DFT (r2SCAN) predicts that rock-salt YN [Fm-3m] has a density-of-states mass of the electrons of 0.65 mₑ, a density-of-states mass of the holes of 1.29 mₑ, an electron mass in the lightest direction of 0.23 mₑ, an electron mass in the heaviest direction of 0.23 mₑ, a distance from the electrons' edge to the other spin's of 0.00 eV and a holes' least distance to the next band, among the states near their edge of 0.00 eV.
G0W0 from PBEsol predicts that SrCu₄As₂ [R3̄m] (start: PBEsol) has a lifetime of electrons at 2 eV by G0W0 from PBEsol of 9.9 fs, an inelastic mean free path of electrons at 2 eV by G0W0 from PBEsol of 6.0 nm, a lifetime of holes at 2 eV by G0W0 from PBEsol of 10.0 fs, an inelastic mean free path of holes at 2 eV by G0W0 from PBEsol of 2.0 nm and an inelastic mean free path of electrons at 5 eV by G0W0 from PBEsol of 1.7 nm.
Boltzmann equation in r²SCAN+rVV10 gives Mg₃Te₂Se [Cc] a share of the lattice thermal conductivity that is tunnelling between modes at 300 K by the Boltzmann equation in r2SCAN of 1.24 %, a ratio of the best direction's lattice thermal conductivity to the worst's at 300 K by the Boltzmann equation in r2SCAN of 1.16, a lattice thermal conductivity in its worst direction at 300 K by the Boltzmann equation in r2SCAN of 7.84 W/(m K), a mean width of the phonons, as a share of their frequency, at 300 K by the Boltzmann equation in r2SCAN of 0.76 % and a mean lattice thermal conductivity in r2SCAN with dispersion forces at 300 K of 8.58 W/(m K).
r²SCAN+rVV10 gives Ca₃As₂P [P6̄2m] a density of 3.30 g/cm³, an energy above competing phases of -2 meV/atom and a cohesive energy of 4.02 eV/atom.